With DFT (PBE), we obtain for CsF in No. 216 a calculated density of 3.43 g/cm^3, an energy relative to competing phases of 45 meV per atom and an atomization energy per atom of 3.53 eV per atom. Measurements on CsF (Fm-3m) find a density of 4.64 g/cm³ (single crystal) and a cohesive energy of 711 kJ/mol, or 3.68 eV per atom (heats of formation).
Calculations on GaInHgTe4 in No. 82 with r²SCAN+rVV10 yield a calculated density of 6.39 g/cm^3, an energy relative to competing phases of -4 meV per atom and an atomization energy per atom of 2.71 eV per atom.
With r²SCAN+U+rVV10, we obtain for TiMgSCl3 in No. 7 a calculated density of 2.67 g/cm^3 and an energy relative to competing phases of 33 meV per atom.
Calculations on PtLuGe in No. 62 with r2SCAN meta-GGA yield a calculated density of 13.24 g/cm^3, an energy relative to competing phases of -84 meV per atom, an atomization energy per atom of 5.81 eV per atom and a density of states at the Fermi energy of 0.34 per eV per atom.
Calculations on Pb13Au6Co8Th13 in No. 146 with r2SCAN meta-GGA yield a calculated density of 12.03 g/cm^3 and an energy relative to competing phases of 31 meV per atom.
Calculations on Ga3Pd2La in No. 191 with r2SCAN meta-GGA yield a calculated density of 8.47 g/cm^3, an energy relative to competing phases of 20 meV per atom, an atomization energy per atom of 4.24 eV per atom and a density of states at the Fermi energy of 0.385 per eV per atom.
Calculations on cubic double perovskite AgBa2IO6 with r2SCAN meta-GGA yield a calculated density of 6.63 g/cm^3, an energy relative to competing phases of -16 meV per atom and an atomization energy per atom of 4.18 eV per atom.
With r2SCAN meta-GGA, we obtain for glaserite-type V2YRb3O8 a calculated density of 3.91 g/cm^3, an energy relative to competing phases of -32 meV per atom and an atomization energy per atom of 5.54 eV per atom.
Calculations on LiNaTe in No. 189 with DFT (PBE) yield a calculated density of 3.51 g/cm^3, an energy relative to competing phases of 26 meV per atom and an atomization energy per atom of 2.68 eV per atom.
With r²SCAN+rVV10, we obtain for BiAgSeI2 in No. 63 a calculated density of 7.02 g/cm^3 and an atomization energy per atom of 2.63 eV per atom.
With r²SCAN+U, we obtain for V2LiO4 in No. 74 a calculated density of 4.07 g/cm^3 and an energy relative to competing phases of 21 meV per atom.
Calculations on HgTl3Cl5 in No. 225 with r²SCAN+rVV10 yield a calculated density of 5.07 g/cm^3, an energy relative to competing phases of 120 meV per atom and an atomization energy per atom of 2.59 eV per atom.
Calculations on GaNi2 in No. 62 (spin-unpolarized) with DFT (PBE) yield a calculated density of 8.74 g/cm^3, an atomization energy per atom of 4.39 eV per atom and a density of states at the Fermi energy of 0.72 per eV per atom.
Calculations on CrSr3N3 in No. 176 with r2SCAN meta-GGA yield a calculated density of 4.33 g/cm^3, an energy relative to competing phases of -44 meV per atom, an atomization energy per atom of 4.30 eV per atom and a density of states at the Fermi energy of 0.12 per eV per atom.
Calculations on Ga4Rb2O7 in No. 162 with r2SCAN meta-GGA yield a calculated density of 5.80 g/cm^3 and an atomization energy per atom of 4.50 eV per atom.
With r2SCAN meta-GGA, we obtain for RuTiSr2O6 in No. 127 a calculated density of 5.82 g/cm^3, an energy relative to competing phases of -2 meV per atom, an atomization energy per atom of 5.92 eV per atom and a density of states at the Fermi energy of 0.13 per eV per atom.
With r2SCAN meta-GGA, we obtain for RhLi2F7 in No. 84 a calculated density of 2.65 g/cm^3 and an atomization energy per atom of 3.67 eV per atom.
With r²SCAN+rVV10, we obtain for Cs2SrCaBr6 in I4/m a calculated density of 3.83 g/cm^3 and an atomization energy per atom of 3.73 eV per atom.
With r²SCAN+rVV10, we obtain for In2MgTe4 in No. 121 a calculated density of 5.17 g/cm^3, an energy relative to competing phases of -7 meV per atom and an atomization energy per atom of 3.05 eV per atom. Experimentally, it has a density of 5.39 g/cm³ (β-Cu2HgI4 type).
Calculations on GaSmSb2 in No. 20 with r2SCAN meta-GGA yield a calculated density of 7.34 g/cm^3, an energy relative to competing phases of 84 meV per atom and a density of states at the Fermi energy of 0.21 per eV per atom. In experiments on GaSmSb2 (C2221), the density is 7.467 g/cm³ (orthorhombic, single crystal, calculated from lattice parameters, X-ray).
With r²SCAN+U, we obtain for UO3 in No. 191 a calculated density of 8.76 g/cm^3 and an energy relative to competing phases of 166 meV per atom. As measured, UO3 (α, orthorhombic) has a density of 8.4 g/cm³.
With DFT (PBE), we obtain for W4ZrC5 in No. 194 a calculated density of 13.32 g/cm^3, an energy relative to competing phases of 192 meV per atom, an atomization energy per atom of 8.01 eV per atom and a density of states at the Fermi energy of 0.36 per eV per atom.
Calculations on LaAlF6 in R-3m with r2SCAN meta-GGA yield a calculated density of 5.04 g/cm^3 and an atomization energy per atom of 5.75 eV per atom.
Calculations on GdTlS2 in No. 166 with r²SCAN+rVV10 yield a calculated density of 6.72 g/cm^3, an energy relative to competing phases of -42 meV per atom and an atomization energy per atom of 4.89 eV per atom.
Calculations on scheelite-type NdAsO4 with r2SCAN meta-GGA yield a calculated density of 6.16 g/cm^3 and an energy relative to competing phases of -186 meV per atom.
Calculations on WNi2Si in No. 156 with r2SCAN meta-GGA yield a calculated density of 11.55 g/cm^3, an energy relative to competing phases of 182 meV per atom, an atomization energy per atom of 5.70 eV per atom and a density of states at the Fermi energy of 0.78 per eV per atom.
Calculations on Rb3Cs7Se5 in No. 119 with DFT (PBE) yield a calculated density of 3.55 g/cm^3, an energy relative to competing phases of 6 meV per atom and an atomization energy per atom of 2.43 eV per atom.
Calculations on NbFe9O16 in No. 156 with r²SCAN+U yield a calculated density of 4.94 g/cm^3 and an energy relative to competing phases of 51 meV per atom.
Calculations on YLaH4Cl2 in No. 6 with r²SCAN+rVV10 yield a calculated density of 3.94 g/cm^3 and an atomization energy per atom of 3.95 eV per atom.
With r²SCAN+rVV10, we obtain for Tl2CsI2Cl in No. 139 a calculated density of 5.52 g/cm^3, an energy relative to competing phases of 43 meV per atom and an atomization energy per atom of 2.84 eV per atom.
Calculations on Ni3La4 in No. 220 with DFT (PBEsol) yield a calculated density of 7.35 g/cm^3 and a density of states at the Fermi energy of 1.14 per eV per atom.
With r²SCAN+U, we obtain for Ta2Mn2O9 in No. 12 a calculated density of 7.33 g/cm^3 and an energy relative to competing phases of 54 meV per atom.